DFT results

Formula	System	Method	Remark	O K-edge XAS peak cross-section (1st of 2 peaks) [Mb]	Peak absorption cross section at the oxygen K edge (2nd peak out of 2) [Mb]
a-InGaZnO4 model prepared by cooling at 3 K/ps	O atom (neighbours Zn at 1.88 Å (which has 4 O), Ga at 1.91 Å (5 O), In at 2.09 Å (6 O)), pristine, quenched model 3, 1 eV broadening, energies calibrated against the measured ZnO peak	r2SCAN with a full core hole	not checked against measurements; a learned potential made the glass	0.89	1.08